DFT results

Compound	Case	Method	Remark	Reaction enthalpy at 298 K [eV]
reaction MoCp(CO)2(NO)(g) + 3 NH3(g) → Mo(s) + 4 HCN(g) + 3 CO(g) + 5 H2(g)	-	ωB97M(2) with measured sublimation enthalpies	the same calculation in ωB97M-V missed its lab check	6.23
the reaction Ru(dmbd)(CO)3(g) + 15 O3(g) → Ru(s) + 9 CO2(g) + 5 H2(g) + 15 O2(g)	dmbd: 2,3-dimethylbutadiene	ωB97M-V with measured sublimation enthalpies	this method missed its lab check	-59.94